We ran r2SCAN on Ni3AuBi8 (space group R-3) and found that its plasma frequency is 3.77 eV, its rms Fermi velocity is 5.55 ×10⁵ m/s, its resistivity times mean free path is 20.3 ×10⁻¹⁶ Ω m², its lowest plasma frequency is 3.71 eV, its highest plasma frequency is 3.80 eV and its resistivity times mean free path along best axis is 20.1 ×10⁻¹⁶ Ω m².

When Fr2RbLuF6 (space group Fm-3m) is calculated with r2SCAN, the mean electron effective mass is 0.42 electron masses.

We ran r2SCAN on CmMoO4Cl (space group Pc) and found that its formation energy is -2.65 eV per atom.

We ran r2SCAN + SOC on CsRb3Au6S5 (space group P31m) and found that its valence spin splitting is 0.00 meV and its conduction spin splitting is 2 meV.